Calculated properties

Within revPBE+D3(BJ), AlAsGa₂N₂ (space group Pm, no. 6) (remark: doubtful: it includes the strain energy of another functional's geometry) is found to have a ΔH_mix relative to Ga₂AlN₃ (Pm) and Ga₂AlAs₃ (Pm) of 316.1 meV per atom.

Within revPBE+D3(BJ), Al₂As₅Ga₄N (space group Pm, no. 6) (remark: doubtful: it includes the strain energy of another functional's geometry) is found to have a ΔH_mix relative to Ga₂AlN₃ (Pm) and Ga₂AlAs₃ (Pm) of 103.6 meV per atom.